First-principles data

[r²SCAN] Sc2Pd4InSn (R-3m), tin-119 Mössbauer spectra: Sn isomer shift δ (vs. CaSnO3 or SnO2) = 1.43 mm/s, Sn Mössbauer ΔEQ = -0.02 mm/s, EFG Vzz (Sn) = 0.185 ×10²¹ V/m², Sn-site field-gradient asymmetry parameter = 0.00
[r²SCAN+rVV10] LaAuSnS (R-3m), tin-119 Mössbauer spectra: Sn isomer shift δ (vs. CaSnO3 or SnO2) = 2.16 mm/s, Sn Mössbauer ΔEQ = -0.43 mm/s, EFG Vzz (Sn) = 5.17 ×10²¹ V/m², Sn-site field-gradient asymmetry parameter = 0.00
[r²SCAN+rVV10] LaSnBi3 (Pbcm), tin-119 Mössbauer spectra: Sn isomer shift δ (vs. CaSnO3 or SnO2) = 3.12 mm/s, Sn Mössbauer ΔEQ = 0.62 mm/s, EFG Vzz (Sn) = -6.69 ×10²¹ V/m², Sn-site field-gradient asymmetry parameter = 0.88
[r²SCAN+rVV10] Sn2TaS2 (P63/mmc), tin-119 Mössbauer spectra: Sn isomer shift δ (vs. CaSnO3 or SnO2) = 3.05 mm/s, Sn Mössbauer ΔEQ = -0.01 mm/s
[r²SCAN] Hf4SnC3 (P63/mmc), tin-119 Mössbauer spectra: Sn isomer shift δ (vs. CaSnO3 or SnO2) = 2.00 mm/s, Sn Mössbauer ΔEQ = 2.33 mm/s, EFG Vzz (Sn) = -28.1 ×10²¹ V/m², Sn-site field-gradient asymmetry parameter = 0.00
[r²SCAN] Y3Ni8Sn (R3m), tin-119 Mössbauer spectra: Sn isomer shift δ (vs. CaSnO3 or SnO2) = 1.78 mm/s, Sn Mössbauer ΔEQ = -0.05 mm/s, EFG Vzz (Sn) = 0.66 ×10²¹ V/m², Sn-site field-gradient asymmetry parameter = 0.00
[r²SCAN+rVV10] Cs2SnBr4Cl2 (C2/m), 119Sn Mössbauer spectrum: Sn isomer shift δ (vs. CaSnO3 or SnO2) = 0.91 mm/s, Sn Mössbauer ΔEQ = -0.04 mm/s, EFG Vzz (Sn) = 0.43 ×10²¹ V/m², Sn-site field-gradient asymmetry parameter = 0.79
[r²SCAN+rVV10] InSn2Te4 (I-42d), tin-119 Mössbauer spectra: Sn isomer shift δ (vs. CaSnO3 or SnO2) = 3.06 mm/s, Sn Mössbauer ΔEQ = -0.17 mm/s, EFG Vzz (Sn) = 2.05 ×10²¹ V/m², Sn-site field-gradient asymmetry parameter = 0.35
[r²SCAN+rVV10] KSnSb (P63mc), tin-119 Mössbauer spectra: Sn isomer shift δ (vs. CaSnO3 or SnO2) = 2.40 mm/s, Sn Mössbauer ΔEQ = 1.14 mm/s, EFG Vzz (Sn) = -13.8 ×10²¹ V/m², Sn-site field-gradient asymmetry parameter = 0.00
[r²SCAN] SrPt4Sn (F-43m), tin-119 Mössbauer spectra: Sn isomer shift δ (vs. CaSnO3 or SnO2) = 2.77 mm/s, Sn Mössbauer ΔEQ = 0.00 mm/s
[r²SCAN] SnReF6 (Fm-3m), tin-119 Mössbauer spectra: Sn isomer shift δ (vs. CaSnO3 or SnO2) = 4.66 mm/s, Sn Mössbauer ΔEQ = 0.00 mm/s
[r²SCAN] MgSnSiO5 (C2/c), tin-119 Mössbauer spectra: Sn isomer shift δ (vs. CaSnO3 or SnO2) = -0.02 mm/s, Sn Mössbauer ΔEQ = 0.98 mm/s, EFG Vzz (Sn) = -11.5 ×10²¹ V/m², Sn-site field-gradient asymmetry parameter = 0.44